With PBEsol on r2SCAN geometries, we obtain for Li diffusion via vacancies in nickel monosilicide in Pnma, no. 62 (substitutional on the Si site, paired with a Si vacancy, b < a < c setting) (remark: not checked against measurements; activation energies built on it missed their lab check) a migration barrier (along [010]) of 1.15 eV, a upper bound on the migration barrier (in all three dimensions) of 1.63 eV and a top of the highest hop in which the guest moves (above the lowest guest-vacancy pair) of 0.39 eV. With r²SCAN, we obtain for In hopping between interstitial positions in alpha-alumina in R-3c, no. 167 (path: the lowest for long-range travel, charge +3) (remark: not checked against measurements) a migration barrier of 3.53 eV, a migration volume (positive if pressure raises the barrier) of 6.6 Å³, a slope of the migration barrier with tensile biaxial strain in the (001) plane of 244 meV/%, a slope of the migration barrier with tensile strain under uniaxial stress along [100] (minimum over orientations) of 60 meV/% and a slope of the migration barrier with tensile strain under uniaxial stress along [100] (maximum over orientations) of 116 meV/%. With r²SCAN, we obtain for vacancy-assisted diffusion of substitutional In on Rh sites in rhodium in Fm-3m, no. 225 (path: the lowest for long-range travel) a migration barrier of 1.98 eV. With r²SCAN, we obtain for vacancy-assisted diffusion of substitutional Pt on Mo sites in bcc molybdenum (path: the lowest for long-range travel) a migration barrier of 1.49 eV.